Crystal & Space group & Case & Functional & Remark & Result \\
\hline
PtPdSi & Amm2 & +1.6% biaxial strain in the (001) plane, other dimensions held & PET-MAD-S 1.6 (machine-learned potential) & - & strain energy per atom 8.567 meV per atom; average in-plane stress (tensile positive) 5.699 GPa \\
GaAlSb$_2$ & P3m1 & - & PET-MAD-S 1.6 (machine-learned potential) & - & frequency of the lowest Γ-point optical mode (negative values denote imaginary frequencies) 40.55 cm^-1 \\
CdPbPSb & R3m & - & DFT-PBE & doubtful: it includes the strain energy of another functional's geometry & formation energy from the elements 0.17 eV per atom \\
Ba2ZrTiO6 & P4/mmm & - & DFT-PBE & - & m$_e$* 0.58 m_e \\